- (100) ZrSnBi surface (P4/nmm), top layer ZrSnBi, then ZrSnBi: r2SCAN+rVV10 surface energy per unit area 1.31 J/m^2